magnesium sulfide MgS [Pmmn], gold dopant on a magnesium site (site 2 of 2), 1 in 24 / HSE / unit-cell parameter a: 4.071 Å / b: 12.44 Å / lattice parameter c: 5.805 Å / doped-site bond distance d_avg, averaged over the 4 nearest neighbours: 2.531 Å / per-atom volume change ΔV/V0: -0.042 %